Within MACE-MPA-0 (machine-learned potential), MnCoNi [P3m1] is found to have a bulk modulus B of 151 GPa.

ordered ZnSi0.25Ge0.75N2 [P1] was studied in MACE-MPA-0 (machine-learned potential), where its bulk modulus B equals 176 GPa.

TaNb2CN2 [P3m1] was studied in PET-OMat-S (machine-learned potential), where its bulk modulus B equals 304 GPa.

NaAlSSe [R3m] was studied in PET-OMAD-S (machine-learned potential), where its bulk modulus B equals 54 GPa.

Within r2SCAN, ordered Ba0.5Ca0.5SnO3 [Fm-3m] is found to have a bulk modulus B of 165 GPa.

ordered SiTe0.5S1.5 [C2] was studied in SevenNet-l3i5 (machine-learned potential), where its bulk modulus B equals 22 GPa.

CoPtNi [P2/m] was studied in EAM (force field), where its bulk modulus B equals 200 GPa.

Within PBEsol, Ba2Sr3Ta2Nb2O15 [P3m1] is found to have a bulk modulus B of 130 GPa.

Within MACE-MPA-0 (machine-learned potential), ordered Mg0.25Cd0.25Zn0.5O [I4/mmm] is found to have a bulk modulus B of 150 GPa.

Within MACE-MPA-0 (machine-learned potential), CoAuIn4 [R-3m] is found to have a bulk modulus B of 70 GPa.

SnSiGeO6 [P1] was studied in rigid-ion Morse (force field), where its bulk modulus B equals 14 GPa.

ThFeB4 [Cmmm] was studied in PET-OMat-S (machine-learned potential), where its bulk modulus B equals 218 GPa.